Compound & Symmetry & System & observed & Method & Remark & Result \\
\hline
Y2Ni4ZnAs3 & No. 115 & neutral native Ni interstitial (Ni_i), cell size N_atoms = 30 & - & r2SCAN+rVV10 & - & average DOS within approximately ±0.4 eV of the Fermi level 0.491 states/eV per atom \\
CdF2 & No. 136 & Ga-for-Cd substitution (Ga_Cd), 1 out of 8 & undoped CdF2 (cubic fluorite, Fm-3m): band gap = 8.0 eV & DFT (PBEsol) & - & computed largest energy gap near the Fermi level 2.552 eV; computed E_gap (HOMO-LUMO) 0.000 eV \\
ordered Cd0.2Hg0.4Zn0.4S & No. 160 & (11-20) face, film thickness 6.0 Å & - & PBEsol+D3(BJ) & - & E_vac − E_CBM 4.05 eV \\
Ga4Bi3Sb & No. 215 & - & - & DFT (PBEsol) & - & average DOS within approximately ±0.4 eV of the Fermi level 0.098 states/eV per atom; ΔE_mix vs. F-43m GaSb and F-43m GaBi 4.884 meV atom⁻¹ \\
Ca3Mg4La & No. 123 & neutral La-on-Ca antisite defect (La_Ca) (site 1 of 2), cell size N_atoms = 32 & - & DFT (PBEsol) & - & average DOS within approximately ±0.4 eV of the Fermi level 0.934 states/eV per atom \\
Ta2W5 & No. 166 & (0001) face, film thickness 6.4 Å & - & r2SCAN+SOC & - & average DOS within approximately ±0.2 eV of the Fermi level 0.947 states/eV per atom \\
Sr2RhZn & R3m & (11-20) surface, 4.3 Å film & - & BLYP & doubtful & work function 1.37 eV \\
Tl3PO4 & No. 173 & Sn-for-P substitution (Sn_P), 1 out of 4 & - & r2SCAN+SOC & - & computed largest energy gap near the Fermi level 2.666 eV; computed E_gap (HOMO-LUMO) 0.000 eV \\
PdNb2S6 & C2/m & neutral Pd interstitial, 27-atom cell, from the pure elements & - & PET-OMat-S (machine-learned potential) & doubtful: it includes the strain energy of another functional's geometry & defect formation energy -0.22 eV \\
Cs2ZnSnSe4 & No. 121 & - & - & r2SCAN meta-GGA & - & B0 22 GPa \\
V2W & No. 227 & - & - & DFT (PBEsol) & - & average DOS within approximately ±0.4 eV of the Fermi level 0.671 states/eV per atom \\
HgGa4P4Se & No. 160 & (11-20) face, film thickness 5.8 Å & - & DFT (PBEsol) & - & computed E_gap 0.57 eV \\
Ca9Mg9Pd16Au2Si18 & No. 8 & short dopant–dopant distance & - & r2SCAN meta-GGA & - & average DOS within approximately ±0.4 eV of the Fermi level 0.390 states/eV per atom \\
ZrSHCl & No. 160 & two-dimensional crystal, 1 ML & - & HSE06+D3 & doubtful & E_vac − E_CBM 4.21 eV \\
ZrMoS2Te2 & No. 156 & Nb-for-Mo substitution (Nb_Mo), 1 out of 4 & - & r2SCAN meta-GGA & - & average DOS within approximately ±0.4 eV of the Fermi level 0.337 states/eV per atom \\
LiCrSe2 & - & (11-20)-oriented slab, thickness ≈ 7 Å, indexed as {110} in the underlying cubic cell, Cu substituted for the outermost Li & - & WC & - & average DOS within approximately ±0.2 eV of the Fermi level 0.271 states/eV per atom; near-EF spin polarization 100 %; maximum local spin moment 3.199 μB \\